F8 Pd1 Tl2 (C2/m) was studied in DFT-r2SCAN, where its Tl 6s orbital occupancy per atom equals 0.7, its Tl 6s-band center vs. VBM (occupied states) equals -6.69 eV, its Tl 6p orbital occupancy per atom equals 0.5, its Tl 6p-band center vs. VBM (occupied states) equals -4.67 eV, its Pd 4d orbital occupancy per atom equals 8.2 and its Pd 4d-band center vs. VBM (occupied states) equals -1.70 eV.

Br6 Mg1 Tl1 U1 (P-31c) was studied in r²SCAN+U, where its Br 4p orbital occupancy per atom equals 5.5 and its Br 4p-band center vs. VBM (occupied states) equals -3.35 eV.

Within DFT-r2SCAN, Zr6C3O2N (C2/m) is found to have a Zr 4d orbital occupancy per atom of 2.7, a Zr 4d-band center vs. E_F (occupied states) of -3.94 eV, a C 2p orbital occupancy per atom of 3.3, a C 2p-band center vs. E_F (occupied states) of -3.68 eV, an O 2p orbital occupancy per atom of 5.0 and an O 2p-band center vs. E_F (occupied states) of -6.57 eV.

NH4Te2 (I-42m) was studied in r²SCAN+rVV10, where its N 2p orbital occupancy per atom equals 4.1, its N 2p-band center vs. E_F (occupied states) equals -10.56 eV, its H 1s orbital occupancy per atom equals 0.5, its H 1s-band center vs. E_F (occupied states) equals -10.58 eV, its Te 5s orbital occupancy per atom equals 1.9 and its Te 5s-band center vs. E_F (occupied states) equals -11.06 eV.

Within r²SCAN+rVV10, Ce1 F6 Hg3 Se2 (C2/m) is found to have a Se 4p orbital occupancy per atom of 4.5, a Se 4p-band center vs. VBM (occupied states) of -1.98 eV, a F 2p orbital occupancy per atom of 5.5 and a F 2p-band center vs. VBM (occupied states) of -2.90 eV.

EuMg2Al2N4 (Cm) was studied in DFT-r2SCAN, where its Eu 5d orbital occupancy per atom equals 1.1, its Eu 5d-band center vs. VBM (occupied states) equals -4.69 eV, its Eu 4f orbital occupancy per atom equals 6.9, its Eu 4f-band center vs. VBM (occupied states) equals -0.21 eV, its Al 3p orbital occupancy per atom equals 0.9 and its Al 3p-band center vs. VBM (occupied states) equals -5.63 eV.

Within DFT-r2SCAN, Ag5 Y6 (Immm) is found to have an Y 4d orbital occupancy per atom of 2.1, an Y 4d-band center vs. E_F (occupied states) of -1.73 eV, an Ag 4d orbital occupancy per atom of 9.7 and an Ag 4d-band center vs. E_F (occupied states) of -5.31 eV.

Co3 Ga4 Zr2 (Fmmm) was studied in DFT-r2SCAN, where its Ga 4p orbital occupancy per atom equals 2.3 and its Ga 4p-band center vs. E_F (occupied states) equals -3.50 eV.

Mg1 Pd1 Y1 (P-62m) was studied in DFT-r2SCAN, where its Y 4d orbital occupancy per atom equals 2.1, its Y 4d-band center vs. E_F (occupied states) equals -2.04 eV, its Pd 4d orbital occupancy per atom equals 9.4 and its Pd 4d-band center vs. E_F (occupied states) equals -3.45 eV.

LaIn2Ga (P4/mmm) was studied in DFT-r2SCAN, where its In 5p orbital occupancy per atom equals 1.8, its In 5p-band center vs. E_F (occupied states) equals -2.63 eV, its Ga 4s orbital occupancy per atom equals 1.3, its Ga 4s-band center vs. E_F (occupied states) equals -5.51 eV, its Ga 4p orbital occupancy per atom equals 1.8 and its Ga 4p-band center vs. E_F (occupied states) equals -2.26 eV.

Within DFT-r2SCAN, B2 Gd1 N2 Rh2 Yb1 (P4mm) is found to have a Gd 5d orbital occupancy per atom of 1.6, a Gd 5d-band center vs. E_F (occupied states) of -3.80 eV, a Gd 4f orbital occupancy per atom of 7.1, a Gd 4f-band center vs. E_F (occupied states) of -5.12 eV, an Yb 5d orbital occupancy per atom of 1.4 and an Yb 5d-band center vs. E_F (occupied states) of -3.96 eV.

Within DFT-r2SCAN, Y2Ta2C3 (C2/m) is found to have an Y 4d orbital occupancy per atom of 2.0, a Ta 5d orbital occupancy per atom of 3.7, a C 2p orbital occupancy per atom of 3.3 and a C 2p-band center vs. E_F (occupied states) of -3.15 eV.

Within DFT-r2SCAN, Cr1 S6 Zr3 (R-3) is found to have a Cr 3d orbital occupancy per atom of 4.8, a Cr 3d-band center vs. E_F (occupied states) of -2.30 eV, a Zr 4d orbital occupancy per atom of 2.8, a S 3p orbital occupancy per atom of 4.6 and a S 3p-band center vs. E_F (occupied states) of -4.17 eV.

La1 Pt1 Sr1 (Pmmn) was studied in r²SCAN+rVV10, where its La 5d orbital occupancy per atom equals 2.1, its La 5d-band center vs. E_F (occupied states) equals -2.37 eV, its La 4f orbital occupancy per atom equals 0.2, its La 4f-band center vs. E_F (occupied states) equals -2.76 eV, its Pt 5d orbital occupancy per atom equals 9.1 and its Pt 5d-band center vs. E_F (occupied states) equals -3.61 eV.

Within DFT-r2SCAN, Ag1 Ge2 In3 La3 (P-62m) is found to have a Ge 4p orbital occupancy per atom of 2.8 and a Ge 4p-band center vs. E_F (occupied states) of -2.32 eV.

Fe3OF5 (P21) was studied in r²SCAN+U, where its Fe 3d orbital occupancy per atom equals 6.0, its Fe 3d-band center vs. VBM (occupied states) equals -4.37 eV, its O 2p orbital occupancy per atom equals 5.2, its O 2p-band center vs. VBM (occupied states) equals -3.32 eV, its F 2p orbital occupancy per atom equals 5.7 and its F 2p-band center vs. VBM (occupied states) equals -5.62 eV.